DFT results

Formula  Case  Functional  Remark  Zn 2p3/2 core-level shift vs. Zn bonded to 2 C in gas-phase diethylzinc [eV]
hydroxylated (0001) slab of wurtzite ZnO (bridging OH: 5.6 nm⁻²)  Zn atom (in C2H5Zn; bonded to C, and to 2 O of the surface) of reacted ZnEt2 (split into C2H5Zn (on O) and C2H5 (on Zn)), coverage 0.92 per nm²  PBEsol ΔSCF on r2SCAN+rVV10 geometries  not checked against measurements; the slab has an unscreened polarization field; other products may be lower  -3.56